Calculated properties

r2SCAN+rVV10 gives MgMoTeO6 (P21212) a percent change in lattice parameter a per 1% change in volume of 0.12, a percent change in lattice parameter b per 1% change in volume of 0.26 and a % change in c per 1% change in cell volume of 0.62.